{"compound": "Cs₂H₆NaSc", "space_group": "Fm3̄m, no. 225", "method": "DFT-LDA", "hole effective mass (harmonic mean over directions) [mₑ]": 0.862, "Hill-averaged shear modulus GH [GPa]": 16.94, "modulus of elasticity (Hill average) [GPa]": 41.13, "C11 [GPa]": 39.86, "C12 [GPa]": 16.03}
{"compound": "ScZrAl", "space_group": "I4mm", "method": "PET-OMat-S (machine-learned potential)", "bulk modulus K [GPa]": 78}
{"compound": "NiZnAs", "space_group": "F-43m", "method": "HSE06 hybrid DFT", "theoretical band-gap energy [eV]": 0.00}
{"compound": "D022 Al₃Ta", "system": "-1.5% biaxial strain in the (100) plane, other dimensions held", "method": "HSE06 hybrid DFT", "lowest ω_opt(Γ) (< 0 if imaginary) [cm-1]": 173.5}
{"compound": "SnPb2Si5", "space_group": "Cm", "method": "DFT (PBEsol)", "D(E) averaged from about 0.4 eV below to about 0.4 eV above EF [states/eV per atom]": 0.113, "Hill-averaged shear modulus GH [GPa]": 33.98, "modulus of elasticity (Hill average) [GPa]": 85.47, "maximum phonon frequency at Γ (simulation cell) [cm-1]": 471.2, "mixing energy relative to Sn₃Si₅ and Pb₃Si₅ in the Cm structure [meV per atom]": 0.972, "Poisson's ratio νH in the Hill approximation": 0.258}
{"compound": "CaS₂SeTeZn₃", "space_group": "Pmm2, no. 25", "method": "HSE06 hybrid DFT", "remark": "doubtful", "hole effective mass (harmonic mean over directions) [mₑ]": 0.452}
{"compound": "AlPdRhZn", "space_group": "F4̄3m, no. 216", "method": "RPA@r²SCAN", "formation energy per atom [eV atom⁻¹]": -0.79}
{"compound": "ScPd2Ag", "space_group": "P4/mmm", "system": "on the lattice of ScPd2Cu", "method": "DFT (PBEsol)", "electron-phonon resistivity at 300 K [μΩ cm]": 10.3}
{"compound": "BaCaF₂", "space_group": "R3̄m, no. 166", "method": "r2SCAN meta-GGA", "lowest ω_opt(Γ) (< 0 if imaginary) [cm-1]": 108.8}
{"compound": "Ca₄Co", "space_group": "Pm3̄m, no. 221", "method": "DFT (PBEsol)", "V/N [Å³/atom]": 32.2}
{"compound": "Ga2SbSe4", "space_group": "I4/m", "method": "PET-MAD-S 1.6 (machine-learned potential)", "formation energy per atom [eV atom⁻¹]": -0.44}
{"compound": "CdI2-type O₂Pt", "method": "rVV10", "V/N [Å³/atom]": 11.9}
{"compound": "AgIn₄Ni", "space_group": "P4/mmm, no. 123", "method": "HSE12s+SOC", "theoretical band-gap energy [eV]": 0.00}
{"compound": "Ga₃HfRh₆Zr₂", "space_group": "Immm, no. 71", "method": "PBEsol+DMFT", "theoretical band-gap energy [eV]": 0.00}
{"compound": "GaN₅Sc₂Y₂", "space_group": "Immm, no. 71", "method": "HSE06 hybrid DFT", "theoretical lowest direct band-gap energy E_dir [eV]": 1.847}
{"compound": "Ba₂BiO₆Sc", "space_group": "R3̄, no. 148", "method": "HSE06 hybrid DFT", "remark": "doubtful", "formation energy per atom [eV atom⁻¹]": -2.48}